Computed values

intermetallic Ca2AuGa in P4/mmm; HSE06 (remark: doubtful: it includes the strain energy of another functional's geometry); formation energy per atom: -0.54 eV per atom
MgTaNi2 in P4/mmm; PET-OMat-S (machine-learned potential); arithmetic mean of the Voigt and Reuss shear moduli: 45.56 GPa; polycrystalline Young's modulus (Hill): 118.9 GPa; single-crystal elastic constant C11: 148.7 GPa; single-crystal elastic constant C12: 107.0 GPa; single-crystal elastic constant C13: 64.26 GPa; single-crystal elastic constant C33: 151.5 GPa
MgHgZnS3 in Imm2; SCAN; direction-averaged hole mass mh (harmonic mean): 0.456 m_e
CaMgNi2In4 in Amm2, (010) surface, 8.4 Å film; N12; calculated bandgap: 0.00 eV
Sc2V2O7 (scandium vanadium oxide) in C2/m, (010) surface, thickness t = 13.3 Å; PBEsol; WF: 3.31 eV
Y4SbAsSe2 in P2/m, neutral Y interstitial, 32-atom cell, from the pure elements; r²SCAN; defect formation enthalpy ΔHf: 4.60 eV
La2Au6Al in P-3m1, neutral Au-on-La antisite, 27-atom cell; HSE06; electronic density of states near the Fermi level (within about 0.4 eV): 0.320 states/eV per atom
intermetallic Mg3AgIn in Pm-3m, neutral point defect Ag_In, supercell size: 30 atoms; HSE06; electronic density of states near the Fermi level (within about 0.4 eV): 0.286 states/eV per atom
intermetallic RhCo2Ni in I4/mmm; SevenNet-l3i5 (machine-learned potential); bulk modulus B0: 243 GPa
intermetallic Fe4Co3 in R-3m; MACE-MPA-0 (machine-learned potential); formation energy per atom: -0.04 eV per atom
Pd2Se3 (palladium selenide) in R-3c, neutral point defect Se_Pd, supercell size: 30 atoms; PBEsol; mean outward NN displacement Δr around the defect: 0.125 Å; max. displacement of host atoms: 0.151 Å
SrBa2B2O6 in C2/m, neutral point defect Cu_i, 33-atom simulation cell, with respect to the elemental phases; AM05 (remark: doubtful: it includes the strain energy of another functional's geometry); defect formation enthalpy ΔHf: 4.71 eV
Ca3TaN3 in Cmcm, neutral Ar interstitial, 28-atom cell, from the pure elements; LDA (remark: doubtful: it includes the strain energy of another functional's geometry); defect formation enthalpy ΔHf: 3.58 eV
(11-20)-oriented Cd3S2Te surface in P3m1, thickness t = 4.3 Å; vdW-DF-cx; electron affinity (EA): 3.49 eV
(010)-oriented BaPt2GeBi surface in P21/m, thickness t = 9.3 Å; HISS+SOC; electronic density of states near the Fermi level (within about 0.2 eV): 0.368 states/eV per atom
intermetallic Zr2PdNi3In2 in P-4m2, point defect Hf_Zr, 1 out of 8; r²SCAN; electronic density of states near the Fermi level (within about 0.4 eV): 0.665 states/eV per atom
intermetallic CaRhPtGa2 in P4/nmm; PBEsol; lowest ω_opt(Γ) (< 0 if imaginary): 44.64 cm^-1
NiAs-type ScTe in P63/mmc, Mg substituting for Sc, 5.56% Mg; SCAN; electronic density of states near the Fermi level (within about 0.4 eV): 0.725 states/eV per atom
Sc7Mg7P2Se12 in R3, near configuration; r²SCAN (remark: doubtful: the reference from which the result counts may be unsound); energy change ΔE on forming the pair from isolated defects: -0.011 eV
pyroxene-type GaBiO3, point defect Zr_Bi, 1 out of 8; HSE06 (remark: doubtful: it includes the strain energy of another functional's geometry); substitutional energy: -4.41 eV
(001)-oriented intermetallic V3CrMn surface in Cmcm, thickness t = 8.1 Å; HSE06; calculated bandgap: 0.00 eV
intermetallic MgSc2Hf in P4/mmm, neutral point defect V_Sc, 48-atom simulation cell, with respect to the elemental phases; PBEsol; defect formation enthalpy ΔHf: 1.98 eV
α-nickel molybdate, point defect Ta_Ni (site 1 of 2), 1 out of 4; PBEsol (remark: doubtful: the moment doesn't fit the electron count, so bands are partly filled on this k-mesh); total spin moment per cell: 3.509 Bohr magnetons; max. atomic spin moment ms: 1.275 Bohr magnetons
Pt2AuZn6 in C2/m, (001) surface, 15.7 Å film; HSE12s; electronic density of states near the Fermi level (within about 0.2 eV): 0.188 states/eV per atom